With r²SCAN, we obtain for the (130) facet of Ta4N5 (I4/m, No. 87) a surface energy of 1.57 J/m2. Calculations on the (11-1) facet of SnTe5 (P2/m, No. 10) with r²SCAN+rVV10 yield a surface energy of 0.31 J/m2. Calculations on the (120) facet of enargite-type Cu3PSe4 with r²SCAN yield a surface energy of 0.22 J/m2. With r²SCAN, we obtain for the (0001) surface of Cs2Pd3 (R-3m) a surface energy of 0.04 J/m2. Calculations on the (010) facet of Mg3CdV4F16 (Immm, No. 71) with r²SCAN+U yield a surface energy of 0.78 J/m2. With r²SCAN, we obtain for the (0001) facet of Ta3InC2S2 (P6_3/mmc, No. 194) a surface energy of 0.31 J/m2. Calculations on the (1-11) facet of Zr3O3N2 (P-1, No. 2) with r²SCAN yield a surface energy of 1.08 J/m2. With r²SCAN, we obtain for the (10-14) surface of LaY2B6 (R-3m) a surface energy of 1.57 J/m2. With r²SCAN+rVV10, we obtain for the (001) facet of PbLa3Sb4Se4S8 (P1, No. 1) a surface energy of 0.51 J/m2. Calculations on the (0001) surface of V2Mn3As3 (P63/mcm) with r²SCAN+rVV10 yield a surface energy of 0.91 J/m2. Calculations on the (001) facet of Rb4Fe16GeAsTe14 (Cm, No. 8) with r²SCAN yield a surface energy of 0.05 J/m2. Calculations on the (11-22) facet of LaSc7Au8Ge8 (P3m1, No. 156) with r²SCAN yield a surface energy of 1.20 J/m2.